First-principles data

formula & symmetry & system & functional & result \\
\hline
Ru$_{2}$PrP$_{2}$(1 0 0) & I4/mmm & 6.0 Å film & DFT-PBEsol & electron work function 3.99 eV \\
Nb$_{2}$Ta & Cmmm & - & DFT-r2SCAN & density of states within about 0.2 eV of the Fermi energy 1.401 states/eV per atom \\
two-layer pseudowollastonite (calcium metasilicate) & C2/c & Sc$_{\mathrm{Ca}}$ (site 1 of 2), 1 in 6 & DFT-r2SCAN & theoretical widest gap in the density of states around E$_{F}$ 5.180 eV; theoretical ε(lowest unoccupied) − ε(highest occupied) 0.121 eV \\
Na2MnSiSe4 & P-4 & neutral Si vacancy, 32-atom cell & DFT-r2SCAN & net spin magnetisation per cell 0.000 Bohr magnetons; maximum atom-resolved spin moment 3.885 Bohr magnetons \\